Calculated properties

* Ti2LaKO6 [C2/m]: DFT (LDA) enthalpy of formation -3.3 eV per atom
* O1-NiO2: DSH calculated bandgap energy 2.5 eV